Computed values

SnSeTe (010) surface (space group Pnma), 8.0 Å film
functional: rMGGAC
ionization energy: 5.14 eV

Ca$_2$AuO$_2$Br (11-20) surface (space group R-3m), 5.7 Å film
functional: DFT-PBEsol
ionization energy: 4.09 eV